Calculated properties

According to r2SCAN+rVV10, amorphous La52Al48 oxynitride with 29% N (remark: a learned potential made the glass) has a harmonic specific heat at 100 K of 0.179 kJ/(kg K), a harmonic specific heat at 150 K of 0.261 kJ/(kg K), a harmonic specific heat at 200 K of 0.326 kJ/(kg K), a harmonic specific heat at 250 K of 0.374 kJ/(kg K), a harmonic specific heat at 300 K of 0.410 kJ/(kg K) and a harmonic specific heat at 400 K of 0.458 kJ/(kg K). According to r2SCAN meta-GGA, amorphous magnesium-calcium-zirconium alloy (45 at.% Mg, 36 at.% Ca and 19 at.% Zr) (remark: a learned potential made the glass; the alloy has partly unmixed) has a harmonic specific heat at 500 K of 0.574 kJ/(kg K) and a harmonic specific heat at 600 K of 0.577 kJ/(kg K). At the r2SCAN+rVV10 level, amorphous Ge28Se62S10 (remark: a learned potential made the glass) shows a harmonic specific heat at 500 K of 0.335 kJ/(kg K) and a harmonic specific heat at 600 K of 0.338 kJ/(kg K). At the r2SCAN+rVV10 level, amorphous germanium-tellurium-selenium (50 at.% Ge, 12 at.% Te and 38 at.% Se) (remark: a learned potential made the glass) shows a harmonic specific heat at 500 K of 0.301 kJ/(kg K) and a harmonic specific heat at 600 K of 0.302 kJ/(kg K). At the r2SCAN+rVV10 level, a-Si₃₂.₁B₇.₅O₃₀.₂N₃₀.₂ (remark: a learned potential made the glass; the cells have voids) shows a harmonic specific heat at 500 K of 1.00 kJ/(kg K) and a harmonic specific heat at 600 K of 1.08 kJ/(kg K). At the r2SCAN meta-GGA level, amorphous iron-cobalt-boron-phosphorus alloy (56 at.% Fe, 20 at.% Co, 16 at.% B and 8 at.% P) (remark: a learned potential made the glass) shows a harmonic specific heat at 500 K of 0.499 kJ/(kg K) and a harmonic specific heat at 600 K of 0.507 kJ/(kg K). At the r2SCAN+rVV10 level, amorphous Si50B40P10 oxide (remark: a learned potential made the glass) shows a harmonic specific heat at 500 K of 1.04 kJ/(kg K) and a harmonic specific heat at 600 K of 1.12 kJ/(kg K). According to r2SCAN+rVV10, a-SiB₁.₃₂₆ (ρ = 2.421 g/cm³) (remark: a learned potential made the glass) has a harmonic specific heat at 500 K of 1.14 kJ/(kg K) and a harmonic specific heat at 600 K of 1.20 kJ/(kg K). According to r2SCAN+rVV10, a-Si₃₄B₁.₈O₅₁.₄N₁₂.₈ (remark: a learned potential made the glass; the cells have voids) has a harmonic specific heat at 500 K of 0.976 kJ/(kg K) and a harmonic specific heat at 600 K of 1.04 kJ/(kg K). According to r2SCAN meta-GGA, amorphous tungsten-zirconium-nitrogen (62 at.% W, 21 at.% Zr and 17 at.% N) (remark: a learned potential made the glass; some cells are partly ordered) has a harmonic specific heat at 500 K of 0.176 kJ/(kg K) and a harmonic specific heat at 600 K of 0.178 kJ/(kg K). According to r2SCAN+rVV10, amorphous Si63Y37 oxide (remark: a learned potential made the glass) has a harmonic specific heat at 100 K of 0.228 kJ/(kg K), a harmonic specific heat at 150 K of 0.348 kJ/(kg K), a harmonic specific heat at 200 K of 0.443 kJ/(kg K), a harmonic specific heat at 250 K of 0.519 kJ/(kg K), a harmonic specific heat at 300 K of 0.580 kJ/(kg K) and a harmonic specific heat at 400 K of 0.669 kJ/(kg K). At the r2SCAN meta-GGA level, amorphous cobalt-niobium-phosphorus alloy (74 at.% Co, 8 at.% Nb and 18 at.% P) (remark: a learned potential made the glass) shows a harmonic specific heat at 500 K of 0.424 kJ/(kg K) and a harmonic specific heat at 600 K of 0.429 kJ/(kg K).